Computed values

formula & symmetry & system & functional & cleavage energy [J/m²] \\
\hline
rhombohedral silicon monophosphide (SiP) & R-3m & nanosheet, 2 layers & rVV10 & 0.38 \\